Computed values

1. BN [F-43m], C on B's site next to Mg on B's site, charge 0, Cs symmetry: RPBE at r²SCAN's lattice defect bond length d_C-N (shortest) 1.433 angstrom